DFT results

Within r²SCAN+rVV10//rev-vdW-DF2, MoCl on Si/Mo(321) at an Si precoverage of 16.2 atoms/nm² (slab area 1.11 × 10⁻¹⁴ cm² per cell) (remark: the same calculation in rev-vdW-DF2 missed its lab check on clean surfaces; an adsorbed state may be short-lived) is found to have a change in adsorption energy from the clean surface (positive if weaker) of 0.55 eV.

O(ads) on Ir(111) precovered with acac (C5H7O2) at 3.1 ligands/nm² (1.61 nm² cell, acac: acetylacetonate) was studied in r²SCAN+rVV10//rev-vdW-DF2 (remark: the same calculation in rev-vdW-DF2 missed its lab check on clean surfaces; the layer rearranges into a lower form than its reference; the search may have missed a lower arrangement of the layer; the clean surface's cell may differ in width), where its change in adsorption energy from the clean surface (positive if weaker) equals 0.10 eV.

Within optB88-vdW//rev-vdW-DF2, CH3O on EtCp-precovered Ru(0001) (1.3 EtCp/nm²) (slab area 1.59 × 10⁻¹⁴ cm² per cell) (remark: the same calculation in rev-vdW-DF2 missed its lab check on clean surfaces; the clean surface's cell may differ in width) is found to have a change in adsorption energy from the clean surface (positive if weaker) of 0.09 eV.

Within r²SCAN+rVV10//rev-vdW-DF2, NH3/Rh(111) with 1.3 acac nm⁻² preadsorbed (1.57 nm² cell, acac: acetylacetonate) (remark: the same calculation in rev-vdW-DF2 missed its lab check on clean surfaces; the slab's lower magnetic state isn't used; the clean surface's cell may differ in width) is found to have a change in adsorption energy from the clean surface (positive if weaker) of -0.17 eV.

Within optB88-vdW//rev-vdW-DF2, Al(CH3CH(CH2)CH3)3 adsorbed on Al-terminated θ-CuAl2(001) precovered with 2.7 CH3CH(CH2)CH3 per nm² (1.83 nm² cell) (remark: the same calculation in rev-vdW-DF2 missed its lab check on clean surfaces; the layer rearranges into a higher form than its reference, and a lower one may exist; it may split as it lands; an adsorbed state may be short-lived; the search may have missed a lower arrangement of the layer) is found to have a change in adsorption energy from the clean surface (positive if weaker) of -0.10 eV.

SiH3 adsorbed on Ni/Si-terminated NiSi(111) precovered with 0.6 iPr-dad per nm² (1.54 nm² cell, iPr-dad: 1,4-diisopropyl-1,4-diazabutadiene) was studied in rev-vdW-DF2 (remark: this method missed its lab check on clean surfaces; the clean surface's cell may differ in width), where its change in adsorption energy from the clean surface (positive if weaker) equals -0.04 eV.

Within RPBE//rev-vdW-DF2, SiH4* on Si-terminated tetragonal MoSi2(112) with Mo* preadsorbed at 19.4 nm⁻² (slab area 1.24 × 10⁻¹⁴ cm² per cell) (remark: the same calculation in rev-vdW-DF2 missed its lab check on clean surfaces; the surface itself rearranges; it may split as it lands; it binds differently on the clean surface) is found to have a change in adsorption energy from the clean surface (positive if weaker) of -2.09 eV.

Within r²SCAN+rVV10//rev-vdW-DF2, monatomic carbon adsorbed on the (111) facet of Al3Sc terminated by both Al and Sc after uptake of 14.6 nitrogen adatoms per square nanometer (slab area 1.16 × 10⁻¹⁴ cm² per cell) (remark: the same calculation in rev-vdW-DF2 missed its lab check on clean surfaces; the surface itself rearranges; the layer rearranges into a higher form than its reference, and a lower one may exist; an adsorbed atom has sunk below the surface; the layer has a lower arrangement that the search missed; may include a further rebuilding of the surface) is found to have a change in adsorption energy from the clean surface (positive if weaker) of -0.64 eV.

Within r²SCAN+rVV10//rev-vdW-DF2, Al(CH3)3 adsorbed on Al/Ni-terminated NiAl(110) precovered with 3.7 (Cp) per nm² (1.64 nm² cell) (remark: the same calculation in rev-vdW-DF2 missed its lab check on clean surfaces; it may split as it lands; the clean surface's cell may differ in width; it binds differently on the clean surface) is found to have a change in adsorption energy from the clean surface (positive if weaker) of 0.33 eV.

Within r²SCAN+rVV10//rev-vdW-DF2, Rh(acac)3 adsorbed on Si-terminated MnP-type RhSi(011) (axes b < a < c) precovered with 2.5 N(CH3)2 per nm² (1.58 nm² cell, acac: acetylacetonate) (remark: the same calculation in rev-vdW-DF2 missed its lab check on clean surfaces; it binds differently on the clean surface) is found to have a change in adsorption energy from the clean surface (positive if weaker) of 0.83 eV.

Within r²SCAN+rVV10//rev-vdW-DF2, H2O adsorbed on Si-terminated CoSi2(111) precovered with 16.1 Si per nm² (1.12 nm² cell) (remark: the same calculation in rev-vdW-DF2 missed its lab check on clean surfaces; it binds differently on the clean surface) is found to have a change in adsorption energy from the clean surface (positive if weaker) of 0.27 eV.

Within optB88-vdW//rev-vdW-DF2, SiH2Cl2 on Si-terminated C54 TiSi2(111) with preadsorbed N(CH3)2 (3.7 nm⁻²) (slab area 1.36 × 10⁻¹⁴ cm² per cell) (remark: the same calculation in rev-vdW-DF2 missed its lab check on clean surfaces; an adsorbed state may be short-lived; it may split as it lands; it binds differently on the clean surface) is found to have a change in adsorption energy from the clean surface (positive if weaker) of -0.06 eV.